t-phase Hf0.5Zr0.5O2 (P42/nmc) with 9.38% Be (cation-site basis) and 4.69% compensating O vacancies (O-site basis) (fully relaxed, single Zr15Hf14Be3O61 SQS) was studied in DFT-LDA (remark: the same calculation in r2SCAN+rVV10 missed its lab check; the tetragonal cell is distorted, and is tetragonal only on average), where its ε_r^S (static, mean) equals 30.1, its smallest principal static relative permittivity, strain-clamped equals 22.7, its middle eigenvalue of the static dielectric tensor at fixed strain equals 30.9 and its highest principal component of the static clamped-strain permittivity equals 36.6.
monoclinic (P21/c) HfO2 with Mg on 6.25% of the cation sites and compensating vacancies on 3.12% of the O sites (clamped to the polar phase's (111) plane at 0% biaxial strain, in its own lowest orientation, one quasi-random Hf30Mg2O62 cell) was studied in r2SCAN+rVV10 (remark: not checked against measurements; the monoclinic phase is strongly distorted), where its ε_r^S (static, mean) equals 24.8, its ε_r,⊥ (static, clamped), long axis ~55° and twofold axis ~55° to the film's normal, normal within its acute angle equals 21.3, its one third of the trace of the optical dielectric tensor equals 4.45, its smallest principal static relative permittivity, strain-clamped equals 15.7, its middle eigenvalue of the static dielectric tensor at fixed strain equals 22.0 and its highest principal component of the static clamped-strain permittivity equals 36.6.
defective monoclinic HfO2 (P21/c) containing non-charge-compensated O vacancies, 1.56% of O sites (pseudomorphic to the polar phase's (111) plane biaxially strained by 0%, adopting its own minimum-energy orientation, Hf32O63 cell) was studied in DFT (PBEsol) (remark: not checked against measurements; the monoclinic phase is strongly distorted), where its ε_r^S (static, mean) equals 24.0, its ε_r,⊥ (static, clamped), long axis ~55° and twofold axis ~55° to the film's normal, normal within its acute angle equals 20.5, its one third of the trace of the optical dielectric tensor equals 5.11, its smallest principal static relative permittivity, strain-clamped equals 15.8, its middle eigenvalue of the static dielectric tensor at fixed strain equals 22.4 and its highest principal component of the static clamped-strain permittivity equals 33.8.
calcium-doped monoclinic ZrO2, S.G. P21/c, 3.12% cation-site doping, O-site vacancies 1.56% compensating and 1.56% uncompensated (fully relaxed, single Zr31CaO62 SQS) was studied in DFT-LDA (remark: not checked against measurements), where its ε_r^S (static, mean) equals 19.4, its one third of the trace of the optical dielectric tensor equals 5.47, its smallest principal static relative permittivity, strain-clamped equals 16.1, its middle eigenvalue of the static dielectric tensor at fixed strain equals 20.3 and its highest principal component of the static clamped-strain permittivity equals 22.0.
MgO in the rock-salt structure ((001) film at 0% biaxial strain, space group Fm-3m, pseudocubic axes a ≤ b, single domain at 0 K and fixed strain) was studied in r2SCAN+rVV10 with PBEsol's Born charges and ε∞ (remark: not checked against measurements; r2SCAN+rVV10 misses the rise in permittivity seen in real (Be,Mg)O films), where its mean static dielectric constant ε_0 equals 9.46, its through-thickness static relative permittivity equals 9.44, its ε_a(0) equals 9.46, its ε_b(0) equals 9.46 and its static dielectric constant along c equals 9.44.
a perovskite SrTiO3 supercell of 4 formula units with 1 Ti replaced by Zn and another 2 by Ta (lowest arrangement found, stress-free, space group P-1, pseudocubic axes a ≤ b ≤ c, single domain at 0 K and fixed strain) was studied in DFT-LDA (remark: the same calculation in r2SCAN+rVV10 missed its lab check; functionals disagree over twofold along one direction; functionals disagree on whether it's polar; omits the quantum motion that keeps real SrTiO3 non-polar), where its mean static dielectric constant ε_0 equals 148, its ε_a(0) equals 122, its ε_b(0) equals 187 and its static dielectric constant along c equals 135.
Within DFT (PBEsol), monoclinic (P21/c) ZrO2 with Y on 12.5% of the cation sites, Ge on 6.25% of the cation sites and compensating vacancies on 3.12% of the O sites (stress-free, one quasi-random Zr26Y4Ge2O62 cell) is found to have an ε_r^S (static, mean) of 19.5, a smallest principal static relative permittivity, strain-clamped of 17.1, a middle eigenvalue of the static dielectric tensor at fixed strain of 19.9 and a highest principal component of the static clamped-strain permittivity of 21.4.
perovskite SrTiO3 with 1 Ga for Ti and 1 Ta for Ti in 4 formula units (lowest arrangement found, stress-free, space group P4, pseudocubic axes a ≤ b ≤ c, single domain at 0 K and fixed strain) was studied in DFT (PBEsol) (remark: the same calculation in r2SCAN+rVV10 missed its lab check; functionals disagree on whether it's polar; the cell is polar, so this may be a frozen ferroelectric's response; omits the quantum motion that keeps real SrTiO3 non-polar), where its mean static dielectric constant ε_0 equals 87.4, its ε_a(0) equals 92.0, its ε_b(0) equals 92.0 and its static dielectric constant along c equals 78.2.
m-phase Hf0.5Zr0.5O2 (P21/c) containing scandium at 6.25% and tungsten at 3.12% of all cations (fully relaxed, single Zr15Hf14Sc2WO64 SQS) was studied in HSE06 hybrid DFT, where its ε_r^S (static, mean) equals 18.6, its smallest principal static relative permittivity, strain-clamped equals 15.5, its middle eigenvalue of the static dielectric tensor at fixed strain equals 19.2 and its highest principal component of the static clamped-strain permittivity equals 21.2.
Within DFT (PBEsol), rutile TiO2 with 2 Nd for Ti and 1 O vacancy in 12 formula units (lowest arrangement found, stress-free, space group P1, the ideal rutile cell's axes a ≤ b, single domain at 0 K and fixed strain) (remark: the same calculation in r2SCAN+rVV10 missed its lab check; the rutile cell is partly reconstructed; the rutile cell can't hold a distortion that may lower it; the cell is polar, so this may be a frozen ferroelectric's response; undoped rutile TiO2 comes out much too soft) is found to have a mean static dielectric constant ε_0 of 48.7, an ε_a(0) of 53.6, an ε_b(0) of 56.4 and a static dielectric constant along c of 36.0.
Y-doped polar orthorhombic HfO2 (Pca2₁) with Y on 12.5% of cation sites and charge-compensating vacancies on 3.12% of O sites ((111) film, 0% biaxial strain, one Hf28Y4O62 SQS) was studied in DFT (PBEsol) (remark: not checked against measurements), where its ε_r^S (static, mean) equals 23.7, its through-thickness static dielectric constant at fixed strain equals 23.0, its one third of the trace of the optical dielectric tensor equals 4.97, its long-axis (a) static dielectric constant, strain-clamped equals 20.4, its κ along b (static, fixed strain) equals 24.1 and its static k value along the polar c axis at fixed strain equals 26.8.
t-phase Hf0.5Zr0.5O2 (P42/nmc) with 3.12% Mg (cation-site basis) and 1.56% compensating O vacancies (O-site basis) (0% biaxial strain relative to the polar phase's (001) plane, lowest-energy orientation for this phase, one Zr16Hf15MgO63 SQS cell) was studied in DFT-LDA (remark: the same calculation in r2SCAN+rVV10 missed its lab check; the cell is held, and may deform if free; linear only in small fields), where its ε_r^S (static, mean) equals 52.2, its static permittivity normal to the film at fixed strain, with its fourfold axis in the film's plane equals 66.9, its smallest principal static relative permittivity, strain-clamped equals 19.6, its middle eigenvalue of the static dielectric tensor at fixed strain equals 66.4 and its highest principal component of the static clamped-strain permittivity equals 70.6.
Within DFT (PBEsol), perovskite SrTiO3:Hf (1 Hf_Ti per 4 f.u.) (film orientation: (001), biaxial strain: +2%, space group: P1, axes: pseudocubic with a ≤ b, single domain, temperature: 0 K, fixed strain) (remark: the same calculation in r2SCAN+rVV10 missed its lab check; for one orientation of the dopants; the cell is polar, so this may be a frozen ferroelectric's response; omits the quantum motion that keeps real SrTiO3 non-polar) is found to have a mean static dielectric constant ε_0 of 64.8, a through-thickness static relative permittivity of 77.6, an ε_a(0) of 56.4, an ε_b(0) of 60.3 and a static dielectric constant along c of 77.6.
Within r2SCAN+rVV10, t-phase Hf0.5Zr0.5O2 (P42/nmc) with 6.25% Yb (cation-site basis) and 1.56% compensating O vacancies (O-site basis) (fully relaxed, single Hf15Zr15Yb2O63 SQS) (remark: this method missed its lab check) is found to have an ε_r^S (static, mean) of 46.4, a smallest principal static relative permittivity, strain-clamped of 20.2, a middle eigenvalue of the static dielectric tensor at fixed strain of 54.1 and a highest principal component of the static clamped-strain permittivity of 64.8.
Within DFT (PBEsol), HfO2, tetragonal, S.G. P42/nmc (pinned to the (101) surface mesh of the polar phase at +3% biaxial strain, own lowest-energy film orientation) (remark: the same calculation in r2SCAN+rVV10 missed its lab check; the tetragonal cell is distorted, and is tetragonal only on average) is found to have an ε_r^S (static, mean) of 26.1, an out-of-plane static permittivity at fixed strain, fourfold axis about 45° from the film normal of 23.9, a smallest principal static relative permittivity, strain-clamped of 19.6, a middle eigenvalue of the static dielectric tensor at fixed strain of 27.8 and a highest principal component of the static clamped-strain permittivity of 31.0.
Within r2SCAN meta-GGA, polar orthorhombic (Pca21) Hf0.5Zr0.5O2 with V on 12.5% of the cation sites and N on 6.25% of the anion sites (stress-free, one quasi-random Hf14Zr14V4O60N4 cell) (remark: the polar phase is strongly distorted) is found to have an ε_r^S (static, mean) of 28.6, a long-axis (a) static dielectric constant, strain-clamped of 21.2, a κ along b (static, fixed strain) of 31.6 and a static k value along the polar c axis at fixed strain of 33.1.
Ruddlesden-Popper Sr2TiO4 with 4 Pb for Sr in 4 formula units (lowest arrangement found, stress-free, space group P21/m, the ideal Ruddlesden-Popper cell's axes a ≤ b, single domain at 0 K and fixed strain) was studied in DFT-LDA (remark: the same calculation in r2SCAN+rVV10 missed its lab check), where its mean static dielectric constant ε_0 equals 36.2, its ε_a(0) equals 57.0, its ε_b(0) equals 26.2 and its static dielectric constant along c equals 25.5.
Hf0.5Zr0.5O2 in the polar orthorhombic Pca2_1 structure with Al replacing 3.12% and Y replacing 3.12% of the cations, charge-balanced by vacancies on 1.56% of the O sites (fully relaxed, single Hf15Zr15AlYO63 SQS) was studied in DFT-LDA, where its ε_r^S (static, mean) equals 23.0, its long-axis (a) static dielectric constant, strain-clamped equals 19.5, its κ along b (static, fixed strain) equals 24.7 and its static k value along the polar c axis at fixed strain equals 24.7.
Within r2SCAN+rVV10, the P21/c phase of Hf0.5Zr0.5O2 (fully relaxed, single Hf16Zr16O64 SQS) is found to have an ε_r^S (static, mean) of 18.5, a smallest principal static relative permittivity, strain-clamped of 15.1, a middle eigenvalue of the static dielectric tensor at fixed strain of 19.3 and a highest principal component of the static clamped-strain permittivity of 21.1.
Within DFT-LDA, Hf0.5Zr0.5O2 in the polar orthorhombic Pca2_1 structure with La replacing 3.12% and Sc replacing 3.12% of the cations, charge-balanced by vacancies on 1.56% of the O sites (fully relaxed, single Hf15Zr15LaScO63 SQS) is found to have an ε_r^S (static, mean) of 23.3, a long-axis (a) static dielectric constant, strain-clamped of 20.6, a κ along b (static, fixed strain) of 24.6 and a static k value along the polar c axis at fixed strain of 24.6.
Within r2SCAN+rVV10, polar orthorhombic Hf0.5Zr0.5O2 with Ti substituting for 6.25% of the cations ((001) film, -2% biaxial strain, one Hf15Zr15Ti2O64 SQS) (remark: not checked against measurements) is found to have an ε_r^S (static, mean) of 22.9, a through-thickness static dielectric constant at fixed strain of 24.5, a one third of the trace of the optical dielectric tensor of 5.04, a long-axis (a) static dielectric constant, strain-clamped of 20.2, a κ along b (static, fixed strain) of 24.1 and a static k value along the polar c axis at fixed strain of 24.5.
Ba-doped polar orthorhombic Hf0.5Zr0.5O2 (Pca2₁) with Ba on 3.12% of cation sites and charge-compensating vacancies on 1.56% of O sites (fully relaxed, single Zr16Hf15BaO63 SQS) was studied in HSE06 hybrid DFT, where its ε_r^S (static, mean) equals 23.3, its long-axis (a) static dielectric constant, strain-clamped equals 20.4, its κ along b (static, fixed strain) equals 24.4 and its static k value along the polar c axis at fixed strain equals 24.9.
polar orthorhombic ZrO2 with Ti substituting for 6.25% of the cations ((001) film, +2% biaxial strain, one Zr30Ti2O64 SQS) was studied in DFT (PBEsol) (remark: not checked against measurements), where its ε_r^S (static, mean) equals 31.2, its through-thickness static dielectric constant at fixed strain equals 32.7, its one third of the trace of the optical dielectric tensor equals 5.60, its long-axis (a) static dielectric constant, strain-clamped equals 24.6, its κ along b (static, fixed strain) equals 36.3 and its static k value along the polar c axis at fixed strain equals 32.7.
Within r2SCAN+rVV10 with PBEsol's Born charges and ε∞, anatase TiO2 co-doped with 2 Al substituting for Ti and 2 interstitial H per 8 formula units (most stable of the configurations tested, unstressed P21 structure, axes as in ideal anatase with a ≤ b, single-domain constant-strain values at 0 K) (remark: this method missed its lab check) is found to have a mean static dielectric constant ε_0 of 29.5, an ε_a(0) of 36.2, an ε_b(0) of 36.2 and a static dielectric constant along c of 16.0.